formula  symmetry  functional  lowest optical phonon at the zone centre (negative if imaginary) [cm⁻¹]
Bi2NbCaO8  Cmmm  SevenNet-0 (machine-learned potential)  -115.8
Sb2SeTe2  P2/m  PET-OMAD-S+D3(BJ) (machine-learned potential)  24.59
RhTeBr  C2/m  rVV10  72.42
HfTi2C2N  I4mm  SevenNet-l3i5 (machine-learned potential)  157.4
AlCoY2  P4/mmm  PBEsol  108.0
AuSrP  P213  PBEsol  40.60
Cu2Ag2Co  I4/mmm  MACE-MPA-0 (machine-learned potential)  73.61
Pb4MgS4Se  Imm2  PBEsol  -112.5
Ta6W5Ru  Immm  PBEsol  116.1
In5Ag4  C2/m  PET-OMat-S (machine-learned potential)  17.65
Ca2Ir2Al3  C2/m  PBEsol  79.81
PtPd8Zn2  C2/m  SevenNet-0 (machine-learned potential)  51.23
PdNb3S6  R-3  PBEsol  49.47
Ga6PdRu5  Immm  PET-OMat-S (machine-learned potential)  90.37
InCu2Ba  P63/mmc  PBEsol  34.18
Ir2NiGe4  C2/m  MACE-MPA-0 (machine-learned potential)  80.51